Within HSE06-D3(BJ)//r2SCAN+rVV10, the reaction Si-O-H* + SiCl4 → Si-O-SiCl3* + HCl (next cycle's ligand exchange; following O-H* + SiCl4 → O-SiCl3* + HCl and then O-SiCl3* + H2O → O-SiCl2(OH)* + HCl and then O-SiCl2(OH)* + H2O → O-SiCl(OH)2* + HCl and then O-SiCl(OH)2* + H2O → O-Si(OH)3* + HCl; the grafted Si is bonded to one O of the surface) on OH-terminated α-cristobalite SiO2(101) with 4.9 OH nm⁻² as single silanols (slab area 1.63 nm² per cell) (remark: r2SCAN+rVV10 missed its lab check on barriers; a higher saddle may lie on the way) is found to have a ΔE‡ relative to the adsorbed reactants of 0.92 eV, a barrier height measured from the separated reactants of 0.38 eV, a reverse barrier from the adsorbed products of 1.00 eV and an effective activation barrier E_eff (maximum height of any state above any preceding state, desorption included) of 0.92 eV.